Simulation summary

According to r2SCAN ΔSCF, a Ta atom (bonded to 5 O at 1.83 to 2.14 Å; 2.4 Å from the defect's centre; 3.3 Å into the amorphous Ta2O5 from the electrode's outer plane) at an O vacancy (1.9 Å into the amorphous Ta2O5 from the electrode's outer plane) in a stack of TiN(001)/a-Ta2O5/TiN(001) (+5.2 O/nm²) (remark: atoms' shifts narrowly missed their lab check; one small model of the interface; a lower structure may be missing; a final state screened by an electron from the metal, up to 1 eV under the poorly screened one) has a core-level Ta 4f binding-energy shift (relative to the same atom without the defect) of 0.07 eV. At the HSE06 ΔSCF on r2SCAN geometries level, Ta on Zr's site next to interstitial O in monoclinic ZrO2 (P21/c) (charge -1, atom: Ta with 8 O at 1.97 to 2.44 Å, part of the defect) (remark: such values missed their lab check, which had only other elements; the frozen core may make Ta's shifts 10 to 20% too large) shows a core-level Ta 4f binding-energy shift (relative to Ta on Zr's site at charge +1) of -0.68 eV. According to LAK ΔSCF on r2SCAN geometries, a Ta atom (bonded to 1 O at 2.04 Å and 5 N at 2.07 to 2.31 Å; bonded to the added O; 2.1 Å into the electrode from the electrode's outer plane) at interstitial O (3.3 Å into the electrode from the electrode's outer plane) in a stack of TaN(001)/a-SiO2/TaN(001) (+4.0 O/nm²) (remark: atoms' shifts narrowly missed their lab check; one small model of the interface; includes a wider rearrangement of the stack) has a core-level Ta 4f binding-energy shift (relative to the same atom without the defect) of 0.50 eV. According to r2SCAN ΔSCF, a Ta atom (bonded to 1 O at 2.03 Å and 4 N at 2.15 to 2.27 Å; 2.3 Å from the defect's centre; in the electrode's outer plane) at an N vacancy (in the electrode's outer plane) in a stack of amorphous Al2O3 between TaN(001) electrodes with 4.8 more O per nm² (remark: atoms' shifts narrowly missed their lab check; one small model of the interface; the stack has a lower, rebuilt form) has a core-level Ta 4f binding-energy shift (relative to the same atom without the defect) of -0.40 eV. At the HSE06 ΔSCF on r2SCAN geometries level, Ta_i in wurtzite gallium nitride (charge +3, atom: Ta with 5 N at 1.97 to 2.72 Å and 1 Ga at 2.42 Å, part of the defect) (remark: such values missed their lab check, which had only other elements; metastable, as the same atoms form a lower defect; the frozen core may make Ta's shifts 10 to 20% too large) shows a core-level Ta 4f binding-energy shift (relative to Ta on Ga's site at charge +2) of -0.52 eV.